Computed values

DFT (PBEsol) gives YAu2Al2 (I4/mmm, #139) a mean atomic volume of 19 A^3/atom.